First-principles data

N-site P in B3 Ca1 N6 Sr4 (#229) (substitution level 1/12) was studied in DFT-PBEsol, where its substitution energy E_sub equals 1.93 eV.
S-site N (site 2 of 7) in Hf2 Nb2 S7 Te1 (#8) (substitution level 1/14) was studied in vdW-DF2 (remark: doubtful: it includes the strain energy of another functional's geometry), where its substitution energy E_sub equals 0.45 eV.
Se-site S (next to 4 Sr and 2 Y) in Se5 Sr4 Y1 (#87) (substitution level 1/15) was studied in PET-OMAD-S (machine-learned potential), where its substitution energy E_sub equals -0.24 eV.
Within DFT-PBEsol, Si-site Ga in Sb2 Si1 V4 (#15) (substitution level 1/4) is found to have a substitution energy E_sub of 1.27 eV.
Within PET-OMAD-S (machine-learned potential), Si substituting for As (site 1 of 2) in In8N3As5 (I-4m2) (1 in 10) is found to have a substitution energy E_sub of 1.30 eV.
Br-site Cl in Br1 Ca1 H1 S1 (#186) (substitution level 1/18) was studied in DFT (LDA) (remark: doubtful: it includes the strain energy of another functional's geometry), where its substitution energy E_sub equals -0.20 eV.
Within DFT-PBEsol, Mn substituting for Ti in TiB2 (P-3m1) (1 in 18) is found to have a substitution energy E_sub of 3.12 eV.
B-site Ga (site 3 of 3) in B3 Hf2 (#63) (substitution level 1/30) was studied in PET-OMat-S (machine-learned potential), where its substitution energy E_sub equals 1.99 eV.
Within DFT-HSE06, Ga-site Cu in Au5 Ga2 La1 Sn1 (#123) (substitution level 1/8) is found to have a substitution energy E_sub of 0.79 eV.
Sc-site Lu (15-fold site) in Sc5 Si3 (#193) (substitution level 1/30) was studied in optB88-vdW (remark: doubtful: it includes the strain energy of another functional's geometry), where its substitution energy E_sub equals 0.12 eV.
S-site F (next to 1 Mo and 2 Nb) in Mo2 Nb1 Re1 S8 (#25) (substitution level 1/16) was studied in PET-MAD-S 1.6 (machine-learned potential) (remark: doubtful: it includes the strain energy of another functional's geometry), where its substitution energy E_sub equals -2.30 eV.
Rh substituting for Ir in LaCuIrGe2 (I-4m2) (1 in 5) was studied in AM05 (remark: doubtful: it includes the strain energy of another functional's geometry), where its substitution energy E_sub equals -0.39 eV.
Within vdW-DF3-opt2, Si substituting for As in Sc4AsS2 (P21/m) (1 in 4) (remark: doubtful: it includes the strain energy of another functional's geometry) is found to have a substitution energy E_sub of 1.08 eV.
Pb substituting for In (next to 4 Ca, 2 Ga and 6 In) in Ca2In5Ga (I4/mmm) (1 in 20) was studied in DFT-r2SCAN, where its substitution energy E_sub equals 0.09 eV.
Co-site As in Al1 Co1 Mn2 (#216) (substitution level 1/8) was studied in DFT-r2SCAN (remark: doubtful: the run may have ended in a false, metastable or unconverged electronic or spin state), where its substitution energy E_sub equals 1.22 eV.
K-site Ca in K1 La1 O2 (#194) (substitution level 1/8) was studied in r²SCAN+D3(BJ)-ATM, where its substitution energy E_sub equals 0.45 eV.